1. iridium bismuth oxide IrBi2O6 (space group Pc), Sn_Bi (site 2 of 2), x_Sn = 25%: hybrid DFT (HSE06) D(E) averaged from about 0.4 eV below to about 0.4 eV above E$_F$ 0.217 states/eV per atom
2. InGa$_3$Se$_4$, Si on the Ga site (site 1 of 3) in a sheet, 8.33% Si doping: DFT-PBEsol (remark: doubtful) workfunction 4.05 eV